First-principles data

formula, space group, system, theory, remark, result
Zn_Ti substitutional defect at the (131) twin boundary in C54-type TiSi2, -, "substituting for Ti 2.6 Å from the boundary plane, one solute atom per 0.73 nm², with a the shortest axis and c the longest", r2SCAN meta-GGA, not checked against measurements, segregation energy relative to a substitutional site in bulk TiSi2 (negative = favorable segregation) 0.04 eV
gaseous RuHF2, -, name: difluorohydridoruthenium, G0W0@ωB97X-D3(BJ)//ωB97X-D3(BJ), not checked against measurements, "binding energy of occupied level 7, counted from the highest, with levels of like energy grouped 14.3 eV; binding energy of occupied level 8, counted from the highest, with levels of like energy grouped 14.4 eV; binding energy of occupied level 9, counted from the highest, with levels of like energy grouped 14.7 eV; binding energy of occupied level 10, counted from the highest, with levels of like energy grouped 14.8 eV; binding energy of occupied level 11, counted from the highest, with levels of like energy grouped 16.1 eV; binding energy of occupied level 12, counted from the highest, with levels of like energy grouped 16.5 eV"
amorphous InGaZnO_x (In/Ga/Zn molar ratio 2/1/3), -, "Ga atom (bonded to 4 O at 1.82 to 1.90 Å) (the higher in coupling of 2 such), defect-free, quenched sample 7", r2SCAN meta-GGA, such values missed their lab check; a learned potential made the glass, ⁷¹Ga QCC (C_Q) 19.5 MHz; asymmetry parameter of the nuclear quadrupole interaction 0.38
c-indium oxide, -, "Sn replacing In next to an O interstitial, charge 0, spin 1/2, on the In site with 6 O at a mean 2.19 Å, about C1 symmetry, nucleus: O with 1 Sn at 2.08 Å, 2 In at 2.09 to 2.16 Å and 1 O at 2.14 Å, 2.14 Å from the atom with the most spin", r2SCAN on HSE06 geometries, this charge is never the stable one, ¹⁷O quadrupole coupling constant -3.74 MHz; N↑ − N↓ in the atom's Voronoi cell 0.362 electrons
"O atom transfer from adsorbed HCO to the Si-terminated Mo5Si3(110) surface, leaving CH*", -, -, optB88-vdW//rev-vdW-DF2, the same calculation in rev-vdW-DF2 missed its lab check, "forward barrier Ea,fwd, referenced to the adsorbed reactant 0.66 eV"
wurtzite Al0.67Sc0.33N(0001) film sandwiched between two W(110) electrodes under short-circuit boundary conditions, -, "8 cation planes thick, ordered alloy with zigzag chains of the rarer cation, bcc W strained to fit the film, abrupt single-domain model, with 1 N added for each outermost cation at its top interface, polarized toward the top interface, planes counted from the interface that the polarization points away from", r2SCAN+rVV10, not checked against measurements, local density of states at the Fermi energy in cation plane 1 0.046 per eV per cation; local density of states at the Fermi energy in cation plane 2 0.0044 per eV per cation; local density of states at the Fermi energy in cation plane 3 0.00052 per eV per cation; local density of states at the Fermi energy in cation plane 4 6.9e-05 per eV per cation; local density of states at the Fermi energy in cation plane 5 5.3e-05 per eV per cation; local density of states at the Fermi energy in cation plane 6 0.00036 per eV per cation
HfZrO4 (HZO), "Pc, No. 7", "Ta replacing Hf next to Y replacing Zr, polar orthorhombic phase, Hf and Zr in alternate (001) planes, charge -1, spin 1/2, about C1 symmetry, nucleus: Y with 7 O at 2.19 to 2.37 Å, part of the defect, 3.71 Å from the atom with the most spin", r2SCAN on HSE06 geometries, -, N↑ − N↓ in the atom's Voronoi cell 0.001 electrons
one Cs atom on free-standing single-layer 1H-MoS2 with 3 vacant S columns around one ring, -, -, RPBE on r2SCAN+rVV10 geometries, the same calculation in r2SCAN+rVV10 missed its lab check, "E_ads at the most favorable site, referenced to the isolated atom, positive for binding 3.02 eV; energy at the top of the pass-through barrier, relative to the atom far from the sheet 3.90 eV; most favourable site energy, adatom on the perfect sheet taken as zero -1.63 eV; transition-state energy for passing through the sheet, relative to an adatom on the pristine sheet 5.28 eV"
orthorhombic HfO2 (hafnium oxide), "Pca21, No. 29", "Al replacing Hf next to Si replacing Hf, charge -1, C1 symmetry, local vibrational mode: the highest of 3, mainly a stretch of O-Si", PBEsol at r2SCAN's lattice, "its lab check passed, but had no case like this", vibrational frequency in the harmonic approximation 883 1/cm
"3rd TS of In-As scission in InAs wet etching (etchant HF, water solvent, cluster model In(OH)2(H2O)-AsH2)", -, "no further explicit waters, etchant at 1 mol/L, a path on which the metal first binds the new group; at this point: In-As breaks", ωB97M-V/SMD//B3LYP-D4, -, Wiberg bond order between the central In and the leaving As 0.12; q_IAO(central In) 1.65 e; IAO partial charge of the leaving arsenic atom 0.15 e
one Ga atom on a free-standing InSe monolayer missing one Se atom from its upper face, -, where it lands from below, r2SCAN+rVV10, -, "Bader effective charge of Ga, positive for electron loss 0.59 e; Hirshfeld spin moment of Ga 0.01 μ_B; total spin moment M_tot 1 μ_B; distance of closest approach between Ga and Se atoms 2.80 angstrom"
Al(CH3CH(CH2)CH3)2Cp adsorbed on Al-terminated Ni2Al3(10-11), -, -, rev-vdW-DF2, "this method missed its lab check; an adsorbate's ring lies on the surface, and has nearly left its metal", "formation energy E_f with respect to Al(CH3CH(CH2)CH3)2Cp(g) -2.06 eV; formation energy with Al(s), CH4(g) and H2(g) as reference states 8.83 eV"
OH-covered a-SiO2 with 4.1 OH sites per nm², -, "reaction O-H* + O-GeMe3* → (O)2GeMe2* + CH4 (later ligand exchange; following O-H* + GeMe4 → O-GeMe3* + CH4; the grafted Ge is bonded to one O of the surface), 1.45 nm² cell", RPBE//r2SCAN+rVV10, r2SCAN+rVV10 missed its lab check on barriers; one patch of a glass that a learned potential made, reaction barrier 2.09 eV; ΔE‡_rev (adsorbed products → TS) 2.42 eV
a-In-Zn-O (cation ratio In:Zn = 1:3), -, "Zn atom (bonded to 4 O; 3.82 Å from the defect) at interstitial H (charge +1; as a hydroxyl; nearest metals Zn at 2.4 Å, In at 2.5 Å, Zn at 2.5 Å, In at 2.6 Å and Zn at 3.0 Å)", HSE06 on r2SCAN geometries, such values missed their lab check; a learned potential made the glass, ⁶⁷Zn quadrupolar coupling constant C_Q -16.3 MHz
hexagonal WC (tungsten carbide), "P-6m2, No. 187", "bismuth impurity atoms dissolved, rich limits set by the pure elements or spontaneous vacancies, ignoring other compounds", RPBE on r2SCAN geometries, the same calculation in r2SCAN missed its lab check, "equilibrium activation energy Q for diffusion via W vacancies in the W-rich limit, measured from its lowest-energy site 9.18 eV; equilibrium activation energy Q for diffusion via C vacancies in the W-rich limit, measured from its lowest-energy site 8.59 eV; equilibrium activation energy Q for diffusion via W vacancies in the C-rich limit, measured from its lowest-energy site 8.78 eV; equilibrium activation energy Q for diffusion via C vacancies in the C-rich limit, measured from its lowest-energy site 9.81 eV"
additional hafnium atom in the amorphous W2C matrix, -, "relaxed from the largest voids, mean over sites", r2SCAN meta-GGA, "not checked against measurements; a learned potential made the glass; an estimate, as the glass settled further at some sites; the glass settled further at some sites", formation energy in the Hf-rich limit (bulk Hf reference) -0.01 eV